Simulation summary

crystal; space group; system; functional; result; experimental value
diantimony trisulfide; P21/c; -; HSE06+D3; theoretical band gap 2.46 eV; Sb2S3 (Pnma): band gap 1.62 eV
(001) GaInYN3 surface; P21; slab thickness = 10.6 Å; r²SCAN+SOC; theoretical smallest direct gap 1.619 eV; -